Formula, Space group, Case, Functional, Remark, Enthalpy of formation [eV atom⁻¹]
TlGaBi2, "P4/mmm, #123", -, GGA-PBEsol, -, 0.06
La2FeZrS6, Fm-3m, -, PW91, doubtful: it includes the strain energy of another functional's geometry, -1.44
KLaMn2O6, P4/mmm, spins ferromagnetic, GGA-PBEsol, -, -2.26
NiGe, Pm-3m, -, GGA-PBE, -, -0.07
PtNi3Ti2Si2, "Pm, #6", -, GGA-PBEsol, doubtful: it includes the strain energy of another functional's geometry, -0.68
Hg4Se3Te, "P3m1, #156", -, GGA-PBE, -, -0.22
RbAuBr3, "C2/m, #12", -, PW91, -, -0.97
PbCaF4, R-3m, -, PW91, doubtful: it includes the strain energy of another functional's geometry, -3.21